DFT results

Crystal	Space group	System	Method	Remark	Result
SrNb2Pt2	#139	-	HSE06 hybrid DFT	-	density of electronic states g(E) within roughly 0.2 eV on either side of the Fermi level 0.770 states/eV per atom
Hf2ZrRh	#123	uniaxially strained by -1.6% along [110]	r2SCAN+SOC	-	density of electronic states g(E) within roughly 0.2 eV on either side of the Fermi level 0.872 states/eV per atom; average Fermi velocity 3.432 10⁵ m/s; strain-induced change in total energy 2.041 meV/atom; axial stress under uniaxial loading (tensile positive) -2.128 GPa
TaNi	#123	at the lattice parameters of TaPd	HSE06 hybrid DFT	-	density of electronic states g(E) within roughly 0.2 eV on either side of the Fermi level 0.708 states/eV per atom; spin polarization near EF -1.38 %; maximum local spin moment 0.678 μ_B
Sc3ZnAl2	#123	+3% (110) biaxial strain	DFT-LDA	-	density of electronic states g(E) within roughly 0.2 eV on either side of the Fermi level 0.623 states/eV per atom; strain-induced change in total energy 19.03 meV/atom; half-trace of the in-plane stress tensor (compression negative) 5.286 GPa
ZrWCoSi2	I-4m2	-	DFT (PBEsol)	-	density of electronic states g(E) within roughly 0.2 eV on either side of the Fermi level 0.859 states/eV per atom; spin polarization near EF -31.36 %; Voigt–Reuss–Hill shear modulus 53.02 GPa; VRH-averaged elastic modulus E 145.7 GPa; C11 230.4 GPa; C12 175.3 GPa
B2 VRu	-	-	WC	-	density of electronic states g(E) within roughly 0.2 eV on either side of the Fermi level 1.664 states/eV per atom; average Fermi velocity 3.012 10⁵ m/s
ordered Sn0.4Ge0.2Si0.4	#166	-	DFT-LDA	-	density of electronic states g(E) within roughly 0.2 eV on either side of the Fermi level 0.102 states/eV per atom
Hf3VC4	#139	-	DFT-LDA	-	density of electronic states g(E) within roughly 0.2 eV on either side of the Fermi level 0.361 states/eV per atom
C49 titanium disilicide	-	+2% (100) biaxial strain	OFR2	-	density of electronic states g(E) within roughly 0.2 eV on either side of the Fermi level 0.264 states/eV per atom; strain-induced change in total energy 8.615 meV/atom; half-trace of the in-plane stress tensor (compression negative) 4.989 GPa
TaCuSi2	#129	at the lattice parameters of HfCuSi2	BLYP	-	density of electronic states g(E) within roughly 0.2 eV on either side of the Fermi level 0.239 states/eV per atom
Hf2Ru	I4/mmm	on the lattice of Ti2Ru	DFT (PBEsol)	-	density of electronic states g(E) within roughly 0.2 eV on either side of the Fermi level 0.711 states/eV per atom; average Fermi velocity 4.735 10⁵ m/s; isotropically averaged Drude plasma energy 6.200 eV; Drude ħω_p (ab-plane component) 6.902 eV; ωp ∥ c 4.477 eV; direction-averaged resistivity scaling figure of merit (ρ0λ) 7.505 10⁻¹⁶ Ω m²
In2Ga2N3As	#25	+3.6% biaxial strain parallel to (010), zero out-of-plane strain	HSE06 hybrid DFT	-	density of electronic states g(E) within roughly 0.2 eV on either side of the Fermi level 0.083 states/eV per atom; strain-induced change in total energy 34.50 meV/atom; half-trace of the in-plane stress tensor (compression negative) 8.995 GPa
antiperovskite Lu3InN	-	-	r2SCAN+rVV10	-	density of electronic states g(E) within roughly 0.2 eV on either side of the Fermi level 0.371 states/eV per atom
Zn3Sn	#166	-	r2SCAN meta-GGA	-	density of electronic states g(E) within roughly 0.2 eV on either side of the Fermi level 0.286 states/eV per atom; average Fermi velocity 11.61 10⁵ m/s; isotropically averaged Drude plasma energy 9.308 eV; Drude ħω_p (ab-plane component) 10.22 eV; ωp ∥ c 7.153 eV; direction-averaged resistivity scaling figure of merit (ρ0λ) 8.306 10⁻¹⁶ Ω m²
Ta2CrFe	#123	-	r2SCAN meta-GGA	-	density of electronic states g(E) within roughly 0.2 eV on either side of the Fermi level 0.619 states/eV per atom; average Fermi velocity 3.906 10⁵ m/s; spin polarization near EF 1.52 %; maximum local spin moment 1.445 μ_B
YTaGe	#129	-	vdW-DF3-opt2	-	density of electronic states g(E) within roughly 0.2 eV on either side of the Fermi level 0.987 states/eV per atom
Y2IrCuC	#123	-	r2SCAN meta-GGA	-	density of electronic states g(E) within roughly 0.2 eV on either side of the Fermi level 0.282 states/eV per atom; isotropically averaged Drude plasma energy 3.965 eV; Drude ħω_p (ab-plane component) 3.858 eV; ωp ∥ c 4.172 eV; direction-averaged resistivity scaling figure of merit (ρ0λ) 20.47 10⁻¹⁶ Ω m²; ρ0λ within the basal plane 22.04 10⁻¹⁶ Ω m²
CaAuSi2	P63/mmc	-	r2SCAN+rVV10	-	density of electronic states g(E) within roughly 0.2 eV on either side of the Fermi level 0.244 states/eV per atom
ordered Zr0.5Ti0.5Si2	#38	-	WC	-	density of electronic states g(E) within roughly 0.2 eV on either side of the Fermi level 0.238 states/eV per atom
SmLa2O4Br	P4/mmm	-	DFT (PBEsol)	-	density of electronic states g(E) within roughly 0.2 eV on either side of the Fermi level 0.762 states/eV per atom; spin polarization near EF 100 %; Voigt–Reuss–Hill shear modulus 23.10 GPa; VRH-averaged elastic modulus E 61.21 GPa; C11 148.5 GPa; C12 55.87 GPa
MgPt6Ag	#225	-	DFT (PBEsol)	doubtful	density of electronic states g(E) within roughly 0.2 eV on either side of the Fermi level 0.837 states/eV per atom
HfZrTiN2	#160	-	MS0	-	density of electronic states g(E) within roughly 0.2 eV on either side of the Fermi level 0.326 states/eV per atom
CaLaInSn	#216	-	r2SCAN meta-GGA	-	density of electronic states g(E) within roughly 0.2 eV on either side of the Fermi level 0.559 states/eV per atom; average Fermi velocity 6.620 10⁵ m/s; isotropically averaged Drude plasma energy 4.833 eV; direction-averaged resistivity scaling figure of merit (ρ0λ) 14.78 10⁻¹⁶ Ω m²
Sr3PdAs4	#71	-	SOGGA	-	density of electronic states g(E) within roughly 0.2 eV on either side of the Fermi level 0.301 states/eV per atom
PtSeTe	#164	-	DFT-LDA	-	density of electronic states g(E) within roughly 0.2 eV on either side of the Fermi level 0.424 states/eV per atom
Sr2Bi3	#71	-	WC	-	density of electronic states g(E) within roughly 0.2 eV on either side of the Fermi level 0.450 states/eV per atom
ordered Si1.5Ge0.5C	#119	-	HSE06 hybrid DFT	-	density of electronic states g(E) within roughly 0.2 eV on either side of the Fermi level 0.158 states/eV per atom
PbSc2RuO6	#146	+1% (0001) biaxial strain	DFT (PBEsol)	-	density of electronic states g(E) within roughly 0.2 eV on either side of the Fermi level 0.473 states/eV per atom; spin polarization near EF -98.59 %; maximum local spin moment 1.161 μ_B; strain-induced change in total energy 1.841 meV/atom; half-trace of the in-plane stress tensor (compression negative) 2.424 GPa
Ag4LaY	F-43m	-	HSEsol	-	density of electronic states g(E) within roughly 0.2 eV on either side of the Fermi level 0.781 states/eV per atom
CuAg	#187	-	r2SCAN meta-GGA	-	density of electronic states g(E) within roughly 0.2 eV on either side of the Fermi level 0.294 states/eV per atom; average Fermi velocity 11.72 10⁵ m/s
Ru3Co2Al5	#123	-	rSCAN	doubtful: the k-mesh, or the interpolation on it, may be too coarse	density of electronic states g(E) within roughly 0.2 eV on either side of the Fermi level 0.585 states/eV per atom
Sc2Zr2BiSb	#107	-	r2SCAN meta-GGA	-	density of electronic states g(E) within roughly 0.2 eV on either side of the Fermi level 0.991 states/eV per atom